Simulation summary

DD-PBE0 on r2SCAN geometries gives an added Al atom in a-SiCN:H (H content 21 at.%) (charge 0, mean over cells) (remark: not checked against measurements; the glass is a bond-switching model; the guest binds to a flaw of the glass in some cells; charge or spin leaves the guest in some cells; a lower path may be missing) a barrier to diffuse 10 Å from its lowest-energy site of 5.57 eV.

r2SCAN+rVV10 on r2SCAN geometries predicts that K dissolved interstitially in amorphous silicon nitride SiN:H with 20% H (charge 0, mean over cells) (remark: not checked against measurements; the glass is a bond-switching model; charge or spin leaves the guest in some cells; a lower path may be missing; the guest binds to a flaw of the glass in some cells) has a barrier to diffuse 10 Å from its lowest-energy site of 2.22 eV.

PBEsol on r2SCAN geometries predicts that an extra bismuth atom in fluorosilicate glass (SiOF) with F content of 7% (charge 0, mean over cells) (remark: not checked against measurements; the glass is a bond-switching model; charge or spin leaves the guest in some cells) has a barrier to diffuse 10 Å from its lowest-energy site of 1.70 eV.

PBEsol on r2SCAN geometries gives an extra rhodium atom in organosilicate glass (SiCOH) in which every Si bears one methyl group (charge 0, mean over cells) (remark: not checked against measurements; the glass is a bond-switching model) a barrier to diffuse 10 Å from its lowest-energy site of 1.28 eV.

HSE06 on r2SCAN geometries gives an added Ga atom in a-SiCN:H (H content 39 at.%) (charge 0, mean over cells) (remark: not checked against measurements; the glass is a bond-switching model; a lower path may be missing; charge or spin leaves the guest in some cells) a barrier to diffuse 10 Å from its lowest-energy site of 1.76 eV.

DD-PBE0 on r2SCAN geometries predicts that interstitial Ca in amorphous BN with sp²-hybridized bonding (charge 0, mean over cells) (remark: not checked against measurements; the glass is a bond-switching model; the guest binds to a flaw of the glass in some cells; a lower path may be missing) has a barrier to diffuse 10 Å from its lowest-energy site of 3.11 eV.

PBEsol on r2SCAN geometries predicts that interstitial Li in amorphous SiO<sub>2</sub> (charge +1, mean over cells) (remark: the same calculation in r2SCAN missed its lab check; a learned potential made the glass) has a barrier to diffuse 10 Å from its lowest-energy site of 0.57 eV.

r2SCAN+rVV10 on r2SCAN geometries gives an extra Cu atom in amorphous SiOₓ with x = 1.75 (charge 0, mean over cells) (remark: not checked against measurements; the glass is a bond-switching model) a barrier to diffuse 10 Å from its lowest-energy site of 0.75 eV.

HSE06 on r2SCAN geometries predicts that an extra Ga atom in ordinary-density amorphous SiO<sub>2</sub> built by bond switching (charge +1, mean over cells) (remark: not checked against measurements; the glass is a bond-switching model) has a barrier to diffuse 10 Å from its lowest-energy site of 0.61 eV.

r2SCAN+rVV10 on r2SCAN geometries gives interstitial Na in amorphous SrTiO<sub>3</sub> (charge +1, mean over cells) (remark: not checked against measurements; a learned potential made the glass) a barrier to diffuse 10 Å from its lowest-energy site of 1.66 eV.

DD-PBE0 on r2SCAN geometries predicts that interstitial Ga in amorphous Si<sub>3</sub>N<sub>4</sub> (charge +1, mean over cells) (remark: not checked against measurements; a learned potential made the glass; an electronic state is unsure; the guest binds to a flaw of the glass in some cells; a lower path may be missing) has a barrier to diffuse 10 Å from its lowest-energy site of 4.57 eV.

DFT-r2SCAN gives an extra Ru atom in amorphous AlN (charge 0, mean over cells) (remark: not checked against measurements; a learned potential made the glass; charge or spin leaves the guest in some cells) a barrier to diffuse 10 Å from its lowest-energy site of 3.44 eV.

PBEsol on r2SCAN geometries predicts that an interstitial ruthenium impurity in amorphous hydrogenated carbon (a-C:H, 36% H) (charge 0, mean over cells) (remark: not checked against measurements; the glass is a bond-switching model; a saddle is unconfirmed) has a barrier to diffuse 10 Å from its lowest-energy site of 3.62 eV.

DFT-r2SCAN gives interstitial Cu in amorphous Zn<sub>2</sub>SiO<sub>4</sub> (charge +1, mean over cells) (remark: not checked against measurements; a learned potential made the glass) a barrier to diffuse 10 Å from its lowest-energy site of 1.42 eV.

DFT-r2SCAN predicts that an extra La atom in hydrogenated amorphous silicon nitride (SiN:H) with 20% H (charge +1, mean over cells) (remark: not checked against measurements; the glass is a bond-switching model; a lower path may be missing; the guest binds to a flaw of the glass in some cells) has a barrier to diffuse 10 Å from its lowest-energy site of 5.26 eV.

HSE06 on r2SCAN geometries predicts that an extra Li atom in hydrogenated amorphous carbon (a-C:H) with 36% H (charge +1, mean over cells) (remark: not checked against measurements; the glass is a bond-switching model) has a barrier to diffuse 10 Å from its lowest-energy site of 1.12 eV.

DD-PBE0 on r2SCAN geometries predicts that a single Zn interstitial in borosilicate glass containing four B per 15 Si atoms (charge 0, mean over cells) (remark: not checked against measurements; the glass is a bond-switching model) has a barrier to diffuse 10 Å from its lowest-energy site of 1.25 eV.

r2SCAN+rVV10 on r2SCAN geometries gives an extra K atom in amorphous Nb2O5 (charge +1, mean over cells) (remark: not checked against measurements; a learned potential made the glass) a barrier to diffuse 10 Å from its lowest-energy site of 2.43 eV.

DD-PBE0 on r2SCAN geometries predicts that an extra Sr atom in organosilicate glass (SiCOH) with CH<sub>2</sub> as a quarter of its bridges (charge +2, mean over cells) (remark: not checked against measurements; the glass is a bond-switching model) has a barrier to diffuse 10 Å from its lowest-energy site of 1.53 eV.

r2SCAN+rVV10 on r2SCAN geometries predicts that interstitial Mg in amorphous GeO<sub>2</sub> (charge +2, mean over cells) (remark: not checked against measurements; a learned potential made the glass) has a barrier to diffuse 10 Å from its lowest-energy site of 1.44 eV.

PBEsol on r2SCAN geometries predicts that interstitial Al in amorphous Si<sub>2</sub>N<sub>2</sub>O (charge 0, mean over cells) (remark: not checked against measurements; a learned potential made the glass; a saddle is unconfirmed; a lower path may be missing; charge or spin leaves the guest in some cells; the guest binds to a flaw of the glass in some cells) has a barrier to diffuse 10 Å from its lowest-energy site of 4.06 eV.

PBEsol on r2SCAN geometries predicts that an extra Sb atom in fluorosilicate glass (SiOF) with 7% F (charge 0, mean over cells) (remark: not checked against measurements; the glass is a bond-switching model) has a barrier to diffuse 10 Å from its lowest-energy site of 1.58 eV.

HSE06 on r2SCAN geometries gives an interstitial copper impurity in amorphous hydrogenated carbon (a-C:H, 36% H) (charge +1, mean over cells) (remark: not checked against measurements; the glass is a bond-switching model) a barrier to diffuse 10 Å from its lowest-energy site of 2.02 eV.

r2SCAN+rVV10 on r2SCAN geometries gives Ni interstitial in carbon-doped oxide (SiCOH) with CH3:Si = 2:3 (charge 0, mean over cells) (remark: not checked against measurements; the glass is a bond-switching model; a saddle is unconfirmed) a barrier to diffuse 10 Å from its lowest-energy site of 1.46 eV.

PBEsol on r2SCAN geometries gives an extra In atom in borosilicate glass with four B to 15 Si (charge +1, mean over cells) (remark: not checked against measurements; the glass is a bond-switching model) a barrier to diffuse 10 Å from its lowest-energy site of 0.69 eV.

DD-PBE0 on r2SCAN geometries predicts that an extra Na atom in organosilicate glass (SiCOH) with one methyl group to three Si (charge 0, mean over cells) (remark: not checked against measurements; the glass is a bond-switching model) has a barrier to diffuse 10 Å from its lowest-energy site of 0.65 eV.

DFT-r2SCAN gives interstitial Cu in amorphous ZrO<sub>2</sub> (charge +1, mean over cells) (remark: not checked against measurements; a learned potential made the glass) a barrier to diffuse 10 Å from its lowest-energy site of 2.16 eV.

DFT-r2SCAN predicts that interstitial Cu in amorphous La<sub>2</sub>Si<sub>2</sub>O<sub>7</sub> (charge +1, mean over cells) (remark: not checked against measurements; a learned potential made the glass; a lower path may be missing) has a barrier to diffuse 10 Å from its lowest-energy site of 1.63 eV.

DD-PBE0 on r2SCAN geometries predicts that interstitial Li in amorphous InGaZnO<sub>4</sub> (charge +1, mean over cells) (remark: not checked against measurements; a learned potential made the glass) has a barrier to diffuse 10 Å from its lowest-energy site of 1.58 eV.

r2SCAN+rVV10 on r2SCAN geometries predicts that an extra strontium atom in fluorosilicate glass (SiOF) with F content of 7% (charge +2, mean over cells) (remark: not checked against measurements; the glass is a bond-switching model) has a barrier to diffuse 10 Å from its lowest-energy site of 0.96 eV.

r2SCAN+rVV10 on r2SCAN geometries predicts that an extra Cu atom in amorphous SiO2 (charge 0, mean over cells) (remark: not checked against measurements; a learned potential made the glass) has a barrier to diffuse 10 Å from its lowest-energy site of 0.58 eV.

PBEsol on r2SCAN geometries gives interstitial Cu in amorphous LaAlO<sub>3</sub> (charge 0, mean over cells) (remark: not checked against measurements; a learned potential made the glass; charge or spin leaves the guest in some cells) a barrier to diffuse 10 Å from its lowest-energy site of 1.49 eV.